DFT results

## Y₃Ag₄Al₂ in C2/m
optPBE-vdW results
formation energy: -0.4 eV atom⁻¹